First-principles data

Formula, Symmetry, Case, Theory, Remark, Formation energy [eV]
Ti2WCu, P4/mmm, "neutral antisite W on the Ti sublattice, 32-atom cell, from the pure elements", HSE06, doubtful: it includes the strain energy of another functional's geometry, 0.5